{"formula": "Si2GeC", "sg": "P-4m2", "xc": "rSCAN", "remark": "doubtful: the cell and its end members may not have kept one structure", "formation energy referenced to the F-43m phases of SiGe and SiC [meV per atom]": 460.2}